Computed values

When the (001) rock-salt LuN surface (7.1 Å slab) is calculated with DFT (PBE), the surface energy is 1.17 J/m².
We ran DFT (PBE) on the (110) surface of zinc-blende NbN (F-43m) (11.8 Å film) and found that its surface energy is 0.59 J/m².
We ran vdW-DF-cx on the (100) MgTaNbO6 surface (P-421m, No. 113) (9.5 Å slab) (remark: doubtful: it includes the strain energy of another functional's geometry) and found that its surface energy is 1.32 J/m².
When the (11-20) TaNbN2 surface (P-6m2, No. 187) (5.8 Å slab) is calculated with DFT-LDA, the surface energy is 3.46 J/m².
We ran DFT (PBEsol) on the (11-20) delafossite PdCoO2 surface (R-3m, No. 166) (7.2 Å slab) (remark: doubtful: it includes the strain energy of another functional's geometry) and found that its surface energy is 1.76 J/m².
We ran DFT (PBEsol) on the (001) rock-salt ScN surface (Fm-3m, No. 225) (17.9 Å slab) and found that its surface energy is 1.35 J/m².
When the (100) surface of PtNiGe2 (Pmn21) (5.4 Å film) is calculated with DFT (r2SCAN), the surface energy is 1.38 J/m².
We ran PET-OMAD-S (machine-learned potential) on the (111) PtIn2 surface (Fm-3m, No. 225) (3.7 Å slab) and found that its surface energy is 0.79 J/m².
We ran DFT (PBEsol) on the (110) chalcopyrite CdGeP2 surface (8.1 Å slab) and found that its surface energy is 0.72 J/m².
Measurements on Ni (phase not stated) find a mean surface energy of 1.81 J/m² (at melting point). We ran SevenNet-l3i5 (machine-learned potential) on the (10-10) hcp Ni surface (P63/mmc, No. 194) (10.8 Å slab) and found that its surface energy is 2.11 J/m².
When the (11-20) surface of InGa2P2Sb (P3m1) (6.1 Å film) is calculated with PET-OMAD-S (machine-learned potential), the surface energy is 0.52 J/m².
We ran DFT (PBEsol) on the (100) La2Bi surface (I4/mmm, No. 139) (9.3 Å slab) and found that its surface energy is 0.90 J/m².
When the (11-20) PdPtSbSn surface (P3m1, No. 156) (8.2 Å slab) is calculated with PET-OMAD-S (machine-learned potential), the surface energy is 1.02 J/m².
When the (100) surface of NaAu2CdGe2 (Imm2) (6.4 Å film) is calculated with DFT (PBE), the surface energy is 0.53 J/m².
When the (110) RuO2 surface (I41/amd, No. 141) (4.0 Å slab) is calculated with DFT (PBEsol), the surface energy is 1.79 J/m².
When the (110) MgTaN2 surface (P4/mmm, No. 123) (8.7 Å slab) is calculated with DFT (PBEsol), the surface energy is 1.38 J/m².